Simulation summary

r2SCAN meta-GGA predicts that Cd3SSeTe(010) (space group No. 9) (3.8 Å thick) has a surface formation energy of 0.3 J m⁻².